{"formula": "triclinic CsIrHF₆", "sg": "P1", "xc": "r2SCAN meta-GGA", "field gradient Vzz (Cs) [×10²¹ V/m²]": -2.30, "field gradient's asymmetry (Cs)": 0.82, "quadrupole coupling size (Cs) [MHz]": 0.190, "highest NQR line (Cs) [MHz]": 0.038, "field gradient Vzz (H) [×10²¹ V/m²]": 1.06, "field gradient's asymmetry (H)": 0.07}